DFT results

Task: estimate the r2SCAN+rVV10 with HSE06 band edges result for Ag(111) (Fm$\bar{3}$m)/AlAsO$_4$(01$\bar{1}$2) (P3$_1$21), coincidence cell 3 (remark: this method failed a lab check: a barrier's change between two metals on one substrate).
Answer: electron injection barrier 2.28 eV and hole injection barrier 3.95 eV